Computed values

Task: estimate the r²SCAN ΔSCF on r²SCAN+rVV10 geometries result for a C atom (in C4H13N2O3Si; bonded to 3 H and N; one of 4 alike) of the adsorbed product of the step O-SiH(NMe2)2* + O3 → O-Si(NMe2)2(OOOH)* (earlier: SiH(NMe2)3 binds at O-H and loses NMe2 as HNMe2) on low-cristobalite SiO₂ (101) facet terminated by single silanols at 4.9/nm² (at a coverage of 0.61/nm²) (remark: its lab check passed, but had no case like this; the product may have lower forms).
Answer: C 1s core ionization energy (relative to the vacuum level of the surface with no adsorbate, calibrated using one experimental peak) 291.17 eV

Q: What does HSE06 ΔSCF on r²SCAN+rVV10 geometries give for a C atom (in C3H7O; bonded to 3 H and C; one of 2 alike) of the adsorbed product of the step Ti(OiPr)4 → Ti(OiPr)3* + OiPr* on pristine (1̄11) facet of m-HfO₂ (at a coverage of 0.76/nm²) (remark: its lab check passed, but had no case like this; the product may have lower forms)?
A: The C 1s core ionization energy (relative to the vacuum level of the surface with no adsorbate, calibrated using one experimental peak) is 289.55 eV.